Within r²SCAN, CsRe(PO4)2 [P-3, trigonal] is found to have an electron occupation of the 5p subshell per cesium atom of 6.0, a centre of gravity of the occupied Cs 5p states with respect to the top of the valence band of -6.82 eV, an electron occupation of the 5d subshell per rhenium atom of 4.3, a centre of gravity of the occupied Re 5d states with respect to the top of the valence band of -4.76 eV, an electron occupation of the 3p subshell per phosphorus atom of 1.1 and a centre of gravity of the occupied P 3p states with respect to the top of the valence band of -6.62 eV. BaRhV2O8 [P-3, trigonal] was studied in r²SCAN, where its electron occupation of the 5p subshell per barium atom equals 5.9, its centre of gravity of the occupied Ba 5p states with respect to the top of the valence band equals -11.16 eV, its electron occupation of the 4d subshell per rhodium atom equals 6.8, its centre of gravity of the occupied Rh 4d states with respect to the top of the valence band equals -3.39 eV, its electron occupation of the 3d subshell per vanadium atom equals 3.0 and its centre of gravity of the occupied V 3d states with respect to the top of the valence band equals -3.82 eV.